Si dangling bond (backed by two Si and one O) with Sb in place of the Si near the interface of HfO2 on Si(001), 0.5 Å below the upper HfO₂/Si(001) interface (interface 1), in the Si | TASK (remark: one site in one model; the same calculation in HSE06 missed its lab check) | Et − Ev (0/-2), Si: 0.95 eV
O vacancy near the interface in HfO₂/SiO₂/Si(001), site bound to 3 Hf in a-HfO₂, 1.1 Å away from interface 2, the first between SiO₂ and HfO₂ | r²SCAN (remark: one site in one model; a metastable level in HSE06; not converged with the cell's size; a lower structure may be missing; the same calculation in HSE06 missed its lab check) | Et − Ev (+2/+1), Si: 0.71 eV
O-vacancy center plus extra F in the near-interface region of the Si₄O₅N₂/Si(001) structure, 0.3 Å into the a-Si₄O₅N₂ from interface 1 | HSE (remark: one site in one model; its depth differs with its charge; this method missed its lab check) | Et − Ev (+1/0), Si: 0.45 eV
interstitial H atom close to the interface between SiO₂ and Si(001) (model no. 3), on the a-SiO₂ side, 0.5 Å from interface 1, bonds to Si: 1 at charge +1, 1 at charge -1 | HSE (remark: one site in one model; one charge is only metastable; this method missed its lab check) | Et − Ev (+1/-1), Si: 1.29 eV | thermodynamic transition level (+1/-1), energy below the conduction band minimum of Si: -0.17 eV | defect level (+1/-1) above EV of a-SiO₂: 4.75 eV | (+1/-1) charge transition level below the CBM of amorphous SiO₂: 2.72 eV
near-interface Si vacancy in Si₃N₄/Si(001), depth 9.3 Å in Si (interface 2), site coordinated by 4 Si | r²SCAN (remark: one site in one model; a nearby site is lower; a lower state of another sort isn't counted; the same calculation in HSE06 missed its lab check) | Et − Ev (+1/0), Si: 0.01 eV